DFT results

Al₄AsPSb₂ in I4̄ | DFT-PBEsol | m_e*: 0.31 m0
CsH₃Na₂ in Immm | DFT (LDA) | m_e*: 0.47 m0
At₄Cl₃FMg₄ in I4̄2m | rVV10 | m_e*: 0.16 m0
Br₂ClInMg in P4/mmm | LDA (VWN) | m_e*: 0.32 m0
BaAsH in P21/m | PBEsol+D3 (remark: doubtful: the gap is so narrow that the bands may be inverted) | m_e*: 0.36 m0
Al₂InNP₂ in Imm2 | DFT-r2SCAN | m_e*: 0.19 m0
As₂In₃KTe₂ in P4̄m2 | TASK | m_e*: 0.18 m0
BiOSe in I4/mmm | SCAN+rVV10 | m_e*: 0.27 m0
Be₂Ge₂P₃Sb in C2 | mBEEF | m_e*: 0.38 m0
KRbCl2F2 in Cmcm | r2SCAN+D4 | m_e*: 1.71 m0
Sr3Se2Te in P-3m1 | N12 | m_e*: 0.37 m0
rubidium azide (RbN₃) in R3̄m | mBEEF | m_e*: 0.90 m0
GeP₃SbSiZn₂ in P1 | DFT-PBEsol (remark: doubtful) | m_e*: 0.35 m0
BaCaIn2Al2Te8 in P422 | DFT-r2SCAN | m_e*: 0.25 m0
ZnHfF6 in R-3 | optB88-vdW | m_e*: 0.60 m0
Ba3Zn3SbAs2H3 in R3 | r2SCAN+SOC | m_e*: 0.19 m0
Ag₂BiSbSe₄ in P2/m | LMBJ | m_e*: 0.21 m0
CaO₂S₂Sr₃ in Cmmm | r2SCAN+D3(BJ)-ATM | m_e*: 0.43 m0
BaGa2O4 in C2 | DFT-HSE06 | m_e*: 0.38 m0
ZnHfO3 in R3c | DFT-PBEsol | m_e*: 0.39 m0
LiTiPdIn in F-43m | DFT-PBEsol | m_e*: 1.77 m0
MoO₆W in R3m | DFT-PBEsol | m_e*: 0.78 m0
CsLaTi2O6 in C2/m | DFT-PBEsol (remark: doubtful) | m_e*: 2.20 m0
AgRbS₂Zn in C2/c | DFT-PBEsol | m_e*: 0.19 m0
MgPb₄S₃Se₂ in Imm2 | DFT-r2SCAN | m_e*: 0.23 m0
Ba₂Cl₃S₃SrTl₃ in Cm | rVV10 | m_e*: 0.34 m0
CdZnSc4O8 in F-43m | DFT-r2SCAN | m_e*: 0.42 m0
As₂BaMgSr in Cm | DFT-PBEsol (remark: doubtful) | m_e*: 0.36 m0
Br₂I₄MgTh in C2/m | r2SCAN+D3(BJ) (remark: doubtful) | m_e*: 1.40 m0
O₄SbSc in Cmmm | DFT-HSE06 | m_e*: 0.35 m0
SSc₄Se₄Te in C2/m | DFT-PBEsol | m_e*: 0.40 m0
KScIn2Br6 in R3 | DFT-HSE06 (remark: doubtful) | m_e*: 2.43 m0